First-principles data

| crystal | system | functional | remark | stable charge with the Fermi level at the VBM of amorphous Si3N4 [e] | stable charge with the Fermi level at the CBM of amorphous Si3N4 [e] |
|---|---|---|---|---|---|
| N_O near the SiO₂/Si₃N₄ interface | 5.2 Å into the amorphous SiO2 from interface 2, at a site bonded to 2 Si | TASK | one site in one model; shallow levels aren't counted | 0.00 | -1 |